[rev-vdW-DF2] the reaction Ru(MeCp)2* → Ru(cyclo[C(CH2)CHCHCHCH])(MeCp)* + H* on Ru(0001) precovered with 7.5 CO per nm², 1.59 nm² cell (remark: this method missed its lab check on clean surfaces' barriers): activation barrier from the adsorbed reactant = 0.34 eV, energy of the transition state less that on the clean surface, both relative to the gas = -0.54 eV
[RPBE//rev-vdW-DF2] the reaction Rh(EtCp)(cod)* → Rh(cod)* + (EtCp)* on Rh(111) precovered with 5.7 NH per nm², 1.57 nm² cell, cod: 1,5-cyclooctadiene (remark: the saddle is mainly another motion than the bond's breaking; the reactant is unbound in this method, so this means little): activation barrier from the adsorbed reactant = 2.10 eV